Calculated properties

## 1T-PdSe2 in P-3m1, sheet, 1 layer
HSE06+D3(BJ) results
calculated Eg (direct): 1.600 eV

## Mg2Y3Au2AgIn in Amm2, (110) surface, 3.8 Å film
DFT-r2SCAN results
workfunction: 3.24 eV

## RuRh intermetallic, film, in (10-11) orientation,, ~9 Å slab cut parallel to {20-21} of the hexagonal parent structure, with Ni occupying the outermost Rh sites
DFT-HSE06 results
calculated VBM–CBM gap: 0.00 eV

## molybdenum boride (MoB) in C2/c, no. 15
AM05 results
average DOS within approximately ±0.4 eV of the Fermi level: 0.436 states/eV per atom

## zirconium titanium vanadium germanide (Zr3TiVGe3) in P-31m, no. 162, Sb_Ge center, site fraction 1/12
DFT-HSE06 results
average DOS within approximately ±0.4 eV of the Fermi level: 0.382 states/eV per atom

## Cd2SnGeAs4 in I-42m
DFT-r2SCAN results
average DOS within approximately ±0.2 eV of the Fermi level: 0.065 states/eV per atom

## MgHf2Ir3 intermetallic in P4/mmm, no. 123, (101) facet, thickness t = 9.0 Å
DFT-PBEsol results
workfunction: 3.83 eV

## BaCaZnNSb in P2_1/m, no. 11
MACE-MPA-0 (machine-learned potential) results
formation energy from the elements: -0.76 eV atom⁻¹

## Cs2K2Na4TeSe3 in Pm
DFT-HSE06 results
average nearest-neighbor distance around Te (CN = 4): 3.081 Å
average nearest-neighbor distance around Se (CN = 4): 2.974 Å

## Au2Ag8InSn in P-1
PET-MAD-S 1.6 (machine-learned potential) results
Voigt–Reuss–Hill shear modulus: 18.98 GPa
VRH-averaged elastic modulus E: 52.90 GPa
highest phonon frequency at q = 0 for the cell used in the calculation: 144.9 cm-1
energy of mixing ΔE_mix (reference states: AuAg4In and AuAg4Sn, both in space group C2/m): -0.172 meV/atom
polycrystalline Poisson's ratio ν (Hill average): 0.393
longitudinal wave speed cL in a polycrystal: 3.097 km/s

## vanadium gold sulfide (V2AuS4) in Imm2, no. 44, (110) facet, thickness t = 9.2 Å
DFT-r2SCAN results
workfunction: 4.84 eV

## RuCo4Ni intermetallic in Amm2, no. 38
DFT-PBEsol results
K0: 252 GPa

## PtAu4Ag intermetallic in Cmc2_1, no. 36
PET-OMAD-S (machine-learned potential) results
formation energy from the elements: 0.01 eV atom⁻¹

## BeCdSSe in P3m1, no. 156
PET-OMAD-S (machine-learned potential) results
C44: 24.68 GPa
polycrystalline Poisson's ratio ν (Hill average): 0.323
longitudinal wave speed cL in a polycrystal: 4.529 km/s
polycrystalline transverse sound velocity: 2.317 km/s
elastic Debye temperature θD: 282.0 K

## Cu2ZnSnSe4 in I-42m
r2SCAN0 results
remark: doubtful
calculated largest spacing between adjacent energy levels near the Fermi level: 1.465 eV
observed: Cu2ZnSnSe4 (I-4): band gap 1.04 eV

## Hf2TaS2Se4 in P3m1, no. 156, V_S^0 center (next to 3 Ta), relative to the pure elements, supercell of 36 atoms
vdW-DF results
remark: doubtful: it includes the strain energy of another functional's geometry
formation energy E_f: 2.87 eV